DFT results

Calculations on a Zn atom (bonded to 5 O; 2.47 Å from the defect) at interstitial H (charge -1; as a hydroxyl; nearest metals Zn at 2.5 Å, Zn at 2.5 Å, Ga at 2.7 Å, In at 2.9 Å and Ga at 3.0 Å) in amorphous-phase InGaZnO₄ with HSE06 on r2SCAN geometries (remark: such values missed their lab check; a learned potential made the glass; it may ionize in a larger cell; metals trap two of the electrons, and in HSE06 such forms are almost never as stable as charge +1) yield a C_Q(⁶⁷Zn) of -31.3 MHz.